When a Ga atom (with a share of the trapped electrons; neighbours O at 1.88, 1.92 and 2.06 Å; nearest metal Ga at 2.54 Å; 1.38 Å from the defect) at an O vacancy holding one H (charge -1; as H on metal; the missing O was bonded to 3 Ga; nearest metals Ga at 1.4 Å, Ga at 1.5 Å, Ga at 2.6 Å, Ga at 2.8 Å and Ga at 3.4 Å) in Ga2O3 (amorphous) is calculated with HSE06 on r2SCAN geometries (remark: such values missed their lab check; a learned potential made the glass; the structure isn't a minimum in HSE06; metals trap two of the electrons), the ⁷¹Ga quadrupole coupling C_Q (eQV_zz/h) is 28.7 MHz and the EFG tensor asymmetry is 0.42. We ran r2SCAN on a Si vacancy with added 3 H near the interface of Si4O5N2 on Si(001) (1.0 Å into the Si from interface 1) (remark: one site in one model; this method missed its lab check) and found that its bond length O-H (q = +1) is 0.979 Å, its harmonic O-H bond-stretching frequency, q = +1 is 3391 cm^-1, its anharmonic O-H stretch LVM frequency, charge state +1 is 3079 cm^-1, its harmonic O-D bond-stretching wavenumber, charge state q = +1 is 2469 cm^-1 and its anharmonic O-D stretch wavenumber at charge state +1 is 2305 cm^-1.